r2SCAN run on orthorhombic NaSrP [Pnma] finished: volume = 25.5 Å³ per atom
r2SCAN+rVV10 run on tetragonal NaZnPS4 [I-4] finished: formation energy = -0.74 eV atom⁻¹
r2SCAN run on tetragonal KRh2B2 [I4/mmm] finished: bulk resistivity at room temperature = 20.9 micro-ohm cm
r2SCAN+rVV10 run on RaNiO2 [Cmcm] finished: theoretical minimum direct band gap = 0.88 eV